DFT results

Q: What does GGA-PBEsol give for cubic Pd12InPb3 in Im-3m (remark: doubtful: it includes the strain energy of another functional's geometry)?
A: The E_mix (ref. Pd3In and Pd3Pb, both Pm-3m) is 1.896 meV/atom.